Computed values

phosphosilicate glass with one P to eight Si (modelled as Si32P4O74), reaction P-O + NH3 → P-NH2 + H-O of one molecule with one P-O bond, at one 1.58 Å bond picked for a low transition state, with the attacked P bonded to 4 O, and the leaving O to 2 P at an angle of 132° to the bond / PBE0-D3(BJ) on r²SCAN+rVV10 geometries (remark: barely checked against measurements; the glass is a bond-switching model; other bonds change too; probably about 0.2 eV too low, to judge by coupled cluster on molecules; includes the molecule's move from another atom, where it may react more easily) / activation energy relative to the molecule's lowest-energy state next to the bond 2.11 eV
CH3CH adsorbed on the Si-terminated (112) surface of tetragonal WSi2 / optB88-vdW//rev-vdW-DF2 (remark: the same calculation in rev-vdW-DF2 missed its lab check; the surface itself rearranges) / formation energy ΔEf with respect to gaseous CH4 and H2 1.11 eV
the reaction SiF3I* → SiF3* + I* on Si-terminated hexagonal MoSi2(10-11) / harmonic transition-state theory on RPBE//rev-vdW-DF2 (remark: the reactant is unbound in this method, so this means little) / base-10 logarithm of the forward reaction rate constant in s⁻¹ at 200 °C 6.1 / base-10 logarithm of the forward reaction rate constant in s⁻¹ at 300 °C 7.1 / base-10 logarithm of the forward reaction rate constant in s⁻¹ at 400 °C 7.9
bare non-crystalline InGaZnO4, N atom (bonded to 2 C and Hf, and to Zn of the surface) of intact adsorbed HfCp(NMe2)3, adsorption density 0.86 nm⁻² / PBEsol ΔSCF on r²SCAN+rVV10 geometries (remark: its lab check passed, but had no case like this; one small patch, and a learned potential made the glass) / binding energy Eb of the nitrogen 1s level with respect to the vacuum level of the surface without adsorbates (calibrated to one measured line) 404.39 eV
Mg and Si co-doped wurtzite GaN (16.7% and 16.7% of cation sites, respectively), zero external stress, random alloy modelled by one Ga32Mg8Si8N48 SQS / DFT (r2SCAN) (remark: the same calculation in HSE06 missed its lab check) / computed VBM–CBM gap (counting any defect levels) 2.1 eV
W, diffusion of W-site Al via W vacancies, path: the lowest for long-range travel / DFT (PBEsol) (remark: this method missed its lab check) / migration volume ΔVm = ∂Em/∂P 0.7 Å^3 / minimum ∂Em/∂ε_biax over orientations, (110) plane, tensile strain positive -77 meV/% / rate of change of the diffusion barrier with equibiaxial tensile strain in the (110) plane, highest value over orientations 55 meV/% / lower limit over orientations of the slope of hopping barrier versus tensile strain, uniaxial loading along [100] -11 meV/% / (∂Em/∂ε)_max over orientations, uniaxial stress along [100], tension positive 2 meV/%
H⁺ + NO3⁻ ion-pair channel of gas-phase HNO3 under electron impact, parent molecule: nitric acid / B2GP-PLYP-D3(BJ)//ωB97X-D3(BJ) (remark: not checked against measurements) / thermochemical threshold Eth(0 K) 13.90 eV
gas-phase dissociative ionization e⁻ + AlH(SMe) → AlH + SMe⁺ + 2 e⁻ / ωB97M-V//ωB97X-D3(BJ) (remark: not checked against measurements) / thermochemical threshold Eth(0 K) 11.42 eV
HCN adsorbed on NiAl(110) exposing both Al and Ni atoms / detailed balance with unit sticking on optB88-vdW//rev-vdW-DF2 (remark: the same calculation in rev-vdW-DF2 missed its lab check on binding energies) / log10 of the desorption rate constant in s⁻¹ at 200 °C 4.9 / log10 of the desorption rate constant in s⁻¹ at 300 °C 7.0 / log10 of the desorption rate constant in s⁻¹ at 400 °C 8.4
orthorhombic ZrSi2(110) surface [Cmcm, orthorhombic], outer planes as cut: Zr/Zr/Si/Si at depths of 0.0/0.8/1.3/2.0 Å, axes: 3.7 × 14.8 × 3.7 Å / RPBE//rev-vdW-DF2 (remark: not checked against measurements) / WF 3.2 eV; vs lab value: ZrSi2 (Cmcm): work function 3.95 eV
Mo(111) with adsorbed SiI2 / detailed balance with unit sticking on optB88-vdW//rev-vdW-DF2 (remark: the same calculation in rev-vdW-DF2 missed its lab check on binding energies) / log10 of the desorption rate constant in s⁻¹ at 200 °C -25.3 / log10 of the desorption rate constant in s⁻¹ at 300 °C -18.0 / log10 of the desorption rate constant in s⁻¹ at 400 °C -12.8
wurtzite GaN [P63mc], interstitial W, net spin 1 μB at charge +5 and 0 μB at charge +4 / hybrid DFT (HSE06) (remark: an unsure charge correction; such values missed their lab check) / reorganisation energy λ for q = +5, starting at the q = +4 equilibrium geometry 0.67 eV / Huang–Rhys factor S for relaxation in charge state +5 from the geometry of charge state +4 16 / effective harmonic phonon energy of the q = +5 potential energy curve in the +5/+4 configuration coordinate diagram 38 meV / reorganisation energy λ for q = +4, starting at the q = +5 equilibrium geometry 0.67 eV / Huang–Rhys factor S for relaxation in charge state +4 from the geometry of charge state +5 15 / effective harmonic phonon energy of the q = +4 potential energy curve in the +5/+4 configuration coordinate diagram 38 meV
near-interfacial V_O defect containing 2 added H atoms, a-Al2O3 on a-InGaZnO4, 0.6 angstroms inside the Al2O3 (amorphous) from interface 1 / hybrid DFT (HSE06) (remark: one site in one model; shallow levels aren't counted; the passivant doesn't stay bonded at the defect) / stable charge state across the a-InGaZnO4 band gap 4 e
O vacancy near the amorphous-Al2O3/bixbyite-In2O3(001) interface, 0.0 Å into the bixbyite In2O3 from interface 1, total charge 0, reaction: the O vacancy + H2 → 2 H on its cations / HSE06 + transition-state theory with a kT/h prefactor (remark: one path at one site in one model; not checked against measurements) / log₁₀ of the forward reaction rate (s⁻¹) including zero-point energy at 125 °C 2.7 / log₁₀ of the forward reaction rate (s⁻¹) including zero-point energy at 400 °C 7.1 / log10 of the ZPE-corrected reverse rate constant in s⁻¹ at 125 °C 1.5 / log10 of the ZPE-corrected reverse rate constant in s⁻¹ at 400 °C 6.4
Al(C2H5)Br2(a) → AlBr2(a) + C2H5(a) at the Al-terminated Al3Ti(110) surface / harmonic transition-state theory on optB88-vdW//rev-vdW-DF2 (remark: the same calculation in rev-vdW-DF2 missed its lab check on barriers) / base-10 logarithm of the forward reaction rate constant in s⁻¹ at 200 °C 8.4 / base-10 logarithm of the forward reaction rate constant in s⁻¹ at 300 °C 9.1 / base-10 logarithm of the forward reaction rate constant in s⁻¹ at 400 °C 9.5 / log10(k_rev/s⁻¹) at 300 °C, per site at unit coverages 10.9 / log10 of the reactive sticking probability at 300 °C 0.0
precomplex for the vapor-phase addition of WCl5 to cyclic OSiH2OSiH2 forming W(OSiH2OSiH2Cl)Cl4, doublet; second reactant: a molecular model of a siloxane ring of two Si; surface modeled: silica / PW6B95-D3(BJ)//ωB97X-D3(BJ) (remark: not checked against measurements; strong spin-orbit coupling is left out) / enthalpy relative to the separated reactants at 298 K -97.2 kJ/mol
amorphous In-Zn oxide (In:Zn = 2:1), Zn atom (bonded to 4 O at 1.87 to 2.06 Å), defect-free, quenched sample 1 / r²SCAN with semicore states (remark: such values missed their lab check; a learned potential made the glass) / ⁶⁷Zn NMR quadrupolar coupling parameter C_Q -27.6 MHz
aqueous [Cu(C2H7O7P2)(H2O)4]⁺, octahedral, doublet, ligand bound by 1 alcohol OH and 1 phosphoryl O, protonated at coordinated alcohol O and phosphoryl O ×3; ligand, in any protonation state: 1-hydroxyethane-1,1-diphosphonate / B3LYP-D4/C-PCM with no outer waters / maximum harmonic frequency ω_max 3839 1/cm
gas-phase reaction SeCl(NEtMe) → SeCl + NEtMe / ωB97M(2)//PBE0-D3(BJ) (remark: not checked against measurements) / BDE at 298 K 239.4 kJ/mol
a free-standing (110) film of 8 cation layers cut from cubic (fluorite, Fm-3m) CeO2, with 2 HF taken up on each face per 42 Å² cell / r²SCAN+rVV10 (remark: not checked against measurements; sensitive to the arrangement of H) / mean nearest-neighbor cation–anion distance in cation layer 1 from the face with higher E_vac 2.258 Å / mean nearest-neighbor cation–anion distance in cation layer 2 from the face with higher E_vac 2.345 Å / mean nearest-neighbor cation–anion distance in cation layer 3 from the face with higher E_vac 2.352 Å / mean nearest-neighbor cation–anion distance in cation layer 4 from the face with higher E_vac 2.348 Å / mean nearest-neighbor cation–anion distance in cation layer 5 from the face with higher E_vac 2.350 Å / mean nearest-neighbor cation–anion distance in cation layer 6 from the face with higher E_vac 2.350 Å
anion dissociation (CFI⁻ → CI + F⁻, gas phase) / ωB97M-V//ωB97X-D3(BJ) (remark: not checked against measurements) / D(0 K) 3.28 eV
one V atom on free-standing pristine monolayer 1T-PtSe2, where it lands, in a periodic sheet of 48 atoms / HSE06+rVV10 on r²SCAN+rVV10 geometries / energy of the highest occupied state referenced to the atom-side vacuum level -5.16 eV / lowest unoccupied molecular orbital (LUMO) energy with respect to the vacuum on the atom's side of the sheet -4.13 eV
amorphous mixed oxide of indium, gallium and zinc in the atomic proportions 2:1:1, In atom (bonded to 6 O; 2.65 Å from the defect) at an O vacancy (charge +2; the missing O was bonded to 2 In and 2 Zn; nearest metals Zn at 2.2 Å, Zn at 2.4 Å, In at 2.5 Å, In at 2.7 Å and Ga at 2.9 Å) / DFT (r2SCAN) (remark: not checked against measurements; a learned potential made the glass; includes a lasting rearrangement of the glass; without the cell's charged background, about 0.2 eV higher per unit of positive charge; with the core hole its sign may differ) / In 1s BE shift (initial state only) vs. mean In BE of the defect-free film -0.17 eV / ΔEB(In 1s, initial state) with respect to the same site in the defect-free cell 0.20 eV
an extra Al atom in amorphous SiO2 of low density, charge 0, mean over cells / DFT (r2SCAN) (remark: not checked against measurements; the glass is a bond-switching model) / energy barrier to migrate 10 Å from the most stable site 2.33 eV